| crystal | space group | system | theory | remark | smallest-magnitude principal value of the ¹⁷⁷Hf hyperfine tensor [MHz] | intermediate-magnitude principal value of the ¹⁷⁷Hf hyperfine tensor [MHz] | largest-magnitude principal value of the ¹⁷⁷Hf hyperfine tensor [MHz] |
|---|---|---|---|---|---|---|---|
| monoclinic HfO2 | - | tantalum in an interstitial position (Ta_i), charge +2, spin 1/2, about C1 symmetry, nucleus: Hf with 7 O at 2.05 to 2.25 Å, 3.83 Å from the atom with the most spin | hybrid DFT (HSE06) | hardly checked against measurements for such a metal; the isotropic part lacks core polarization | 6.84 | 7.13 | 8.22 |
| HfZrO4 | Pc, no. 7 | substitutional lanthanum impurity at the hafnium site (La_Hf), polar orthorhombic phase, Hf and Zr in alternate (001) planes, charge +1, spin 1, about C1 symmetry, nucleus: Hf with 7 O at 2.01 to 2.24 Å, 2.2 Å from the atom with the most spin | hybrid DFT (HSE06) | a lower, rearranged state exists; the defect's images may have set the spin's place; the isotropic part lacks core polarization | -10.7 | -11.2 | -12.1 |